{"compound": "orthorhombic perovskite CaMnO3", "method": "HSE06, on the structure from r²SCAN", "electronic permittivity": 6.89}
{"compound": "epsilon-Ag2V4O11", "method": "r2SCAN", "electronic permittivity": 6.47, "lowest optical vibration at Γ [cm⁻¹]": 47, "highest vibration at Γ, with the longitudinal shift [cm⁻¹]": 1016}